crystal & case & functional & remark & site-averaged strontium effective coordination number & mean strontium bond length ⟨d⟩ [angstrom] & average Bader charge of Sr [e] & shortest Sr–V_O distance [angstrom] & average change in bond vectors far from the dopants [angstrom] \\
\hline
unsupported (101) nanosheet comprising 6 cationic layers of t-ZrO2 (P42/nmc) & indices based on a 3.6 × 3.6 × 5.2 Å unit cell, no adsorbates, 1 Sr_Zr + 1 V_O per 45 Å² cell, dopants at the slab center & r2SCAN+rVV10 & not checked against measurements; the doped film is only metastable & 7.9 & 2.480 & 1.60 & 4.11 & 0.15 \\